Simulation summary

At the DFT (PBEsol) level, H1 Mo4 N3 (P6₃/mmc) shows a formation energy of -0.51 eV atom⁻¹.
According to HSE06 hybrid DFT, Ge1 Hf3 O16 Zr4 (P4̄) has a formation energy of -3.35 eV atom⁻¹.